First-principles data

1. ordered AlAs0.2Sb0.8 [R3m, #160], 0.5 GPa: DFT-PBEsol lowest optical phonon frequency at Γ (imaginary shown as negative) 37.02 1/cm, direction-averaged lattice contribution to the thermal conductivity at 300 K 25.71 W m⁻¹ K⁻¹, κ_L (⊥ c, 300 K) 27.92 W m⁻¹ K⁻¹, average κ_L at 300 K (isotopically pure) 26.09 W m⁻¹ K⁻¹
2. Ir2AuZn3 [Cmmm]: DFT (r2SCAN) unit-cell edge length a 4.219 Å, unit cell dimension b 12.72 Å, lattice parameter c 3.147 Å, D_calc 15.29 g cm⁻³, mean nearest-neighbour distance 2.602 Å
3. VNi [Pm-3m]: hybrid DFT (HSE06) (remark: doubtful) heat of formation -0.2 eV per atom
4. Ga2Al4N5P [P3m1, #156]: mBEEF heat of formation -1.0 eV per atom
5. Sr3Ti2ZrO9 [P-3m1], +1.2% biaxial strain in the (0001) plane: DFT (r2SCAN) (0001) out-of-plane strain -0.844 %
6. IrPdIn [C2/m]: DFT (r2SCAN) D_calc 14.14 g cm⁻³, mean nearest-neighbour distance 2.758 Å, unit-cell edge length a 8.640 Å, unit cell dimension b 4.089 Å, lattice parameter c 5.653 Å, angle β between the conventional lattice vectors a and c 103.5 degrees
7. Tl3InP2As2 [C2, #5]: DFT-PBEsol Hill-averaged shear modulus G_H 24.58 GPa, VRH-averaged elastic modulus E 63.76 GPa, Voigt-Reuss-Hill Poisson ratio ν_VRH 0.297, speed of sound (longitudinal, polycrystalline) 3.506 km/s, S-wave velocity of the polycrystalline material 1.884 km/s, elastic Debye temperature θ_D 205.8 K
8. ordered AlP0.5Sb0.5 [R3m, #160]: hybrid DFT (HSE06) calculated E_g^dir 1.236 eV
9. D022 TaAl3 [I4/mmm], -1.5% biaxial strain in the (100) plane, other dimensions held: PET-OMat-S (machine-learned potential) lowest optical phonon frequency at Γ (imaginary shown as negative) 175.2 1/cm
10. WTi3C4 [P-6m2]: PET-OMAD-S (machine-learned potential) (remark: without LO-TO splitting) maximum zone-center phonon frequency (no LO-TO splitting) 647 1/cm
11. D1a WNi4: DFT (LDA) heat of formation -0.1 eV per atom
12. ordered Cd0.25Hg0.75Te [Amm2, #38]: PBEsol+D3 volume 33 Å3/atom